DFT results

OFR2 predicts that a neutral vanadium vacancy defect (Va_V) in cubic TiV₂ [Fd-3m] (24-atom cell, Ti-rich) has a defect formation enthalpy ΔHf of 1.00 eV.
PBEsol predicts that a neutral Ge vacancy defect (VGe) (site 2 of 7) in trigonal Sn₅Ge₇ [P3m1] (36-atom cell, Sn-rich) has a defect formation enthalpy ΔHf of 1.63 eV.
r²SCAN+rVV10 gives a neutral S vacancy in MgCdS2 [P-4m2] (32-atom cell, from the pure elements) (remark: doubtful: it includes the strain energy of another functional's geometry) a defect formation enthalpy ΔHf of 3.65 eV.
optB88-vdW gives neutral interstitial Li (Liᵢ) in tetragonal TiSiC₂ [P-4m2] (32-atom cell, from the pure elements) (remark: doubtful: it includes the strain energy of another functional's geometry) a defect formation enthalpy ΔHf of 0.64 eV.
PBEsol predicts that a neutral H vacancy defect (VH) (site 2 of 2) in rhombohedral HfTeH₂ [R3m] (64-atom cell, from the pure elements) has a defect formation enthalpy ΔHf of 0.30 eV.
r2SCAN gives a neutral N-on-C antisite (NC) (3-fold site) in rhombohedral K₃CuC₄N₄ [R3c] (24-atom cell, from the pure elements) a defect formation enthalpy ΔHf of 1.17 eV.
r2SCAN gives a neutral Mo vacancy defect (VMo) in hexagonal WMo₂Ru₃ [P-6m2] (54-atom cell, from the pure elements) a defect formation enthalpy ΔHf of 2.49 eV.
HSE06 predicts that a neutral N vacancy defect (VN) in rhombohedral MgZr₂N [R3m] (28-atom cell, from the pure elements) (remark: doubtful: it includes the strain energy of another functional's geometry) has a defect formation enthalpy ΔHf of 4.15 eV.
PBEsol gives a neutral Ta-on-Zn antisite in Ta2MoZn [P4/mmm] (32-atom cell, from the pure elements) a defect formation enthalpy ΔHf of 0.33 eV.
mBEEF predicts that a neutral O vacancy defect (VO) (site 3 of 12) in triclinic MoO₃ [P1] (32-atom cell, Mo-rich) (remark: doubtful: it includes the strain energy of another functional's geometry) has a defect formation enthalpy ΔHf of 0.85 eV.
r²SCAN+SOC predicts that a neutral Al vacancy defect (VAl) (next to 10 Al) in triclinic YRuAl₁₁ [P-1] (26-atom cell, from the pure elements) (remark: doubtful: it includes the strain energy of another functional's geometry) has a defect formation enthalpy ΔHf of -0.10 eV.
HSE06 gives a neutral Mo vacancy defect (VMo) in tetragonal ordered W₂.₅Mo₀.₅Al [P-4m2] (32-atom cell, from the pure elements) (remark: doubtful: it includes the strain energy of another functional's geometry) a defect formation enthalpy ΔHf of 4.10 eV.
MS-PBEl gives a neutral Sb vacancy defect (VSb) in rhombohedral Au₂GeSb [R-3m] (28-atom cell, from the pure elements) (remark: doubtful: it includes the strain energy of another functional's geometry) a defect formation enthalpy ΔHf of 1.69 eV.
r2SCAN gives a neutral Te vacancy defect (VTe) (6-fold site) in rhombohedral ScAgTe₂ [R3m] (28-atom cell, from the pure elements) a defect formation enthalpy ΔHf of 2.09 eV.
HSE06 predicts that the neutral P self-interstitial (Pᵢ) in orthorhombic KNa₂P [Pmmn] (32-atom cell, from the pure elements) (remark: doubtful: it includes the strain energy of another functional's geometry) has a defect formation enthalpy ΔHf of 0.40 eV.
PBEsol+D3 predicts that a neutral Ba-on-Sr antisite (BaSr) (site 2 of 2) in orthorhombic ordered Ba₀.₂₅Sr₀.₇₅S [Cmmm] (48-atom cell, from the pure elements) (remark: doubtful: it includes the strain energy of another functional's geometry) has a defect formation enthalpy ΔHf of 0.03 eV.
r2SCAN predicts that a neutral Ga vacancy defect (VGa) in trigonal PtAuGa₂ [P-3m1] (36-atom cell, from the pure elements) has a defect formation enthalpy ΔHf of 1.43 eV.
r2SCAN gives a neutral Zr vacancy defect (Va_Zr) (next to 5 Ni, 7 V and 4 Zr) in orthorhombic ZrVNi [Amm2] (36-atom cell, from the pure elements) a defect formation enthalpy ΔHf of 3.19 eV.
PBEsol gives a neutral H interstitial in Ti3IrO [I4/mcm] (30-atom cell, from the pure elements) a defect formation enthalpy ΔHf of -0.21 eV.
PET-MAD-S 1.6 (machine-learned potential) predicts that a neutral Al-on-Sc antisite (AlSc) in cubic ScAu₂Al [Fm-3m] (32-atom cell, from the pure elements) has a defect formation enthalpy ΔHf of 1.84 eV.
WC predicts that a neutral Cu vacancy defect (VCu) in orthorhombic Ti₂CuAl [Pmmm] (32-atom cell, from the pure elements) (remark: doubtful: it includes the strain energy of another functional's geometry) has a defect formation enthalpy ΔHf of 2.14 eV.
r2SCAN gives a neutral In vacancy (site 6 of 6) in In6GaAlN8 [Cm] (32-atom cell, from the pure elements) a defect formation enthalpy ΔHf of 6.35 eV.
SevenNet-l3i5 (machine-learned potential) predicts that the neutral La self-interstitial (Laᵢ) in triclinic La₃Ag₃In [P-1] (28-atom cell, from the pure elements) has a defect formation enthalpy ΔHf of 1.13 eV.
r2SCAN predicts that neutral interstitial Cu (Cuᵢ) in rhombohedral ordered MgS₀.₅Te₀.₅ [R3m] (64-atom cell, from the pure elements) has a defect formation enthalpy ΔHf of 2.38 eV.